Within GGA-PBEsol, Ac4N2O3 (C2/m, no. 12) is found to have an average distance between O and its 5 nearest neighbours of 2.705 Å.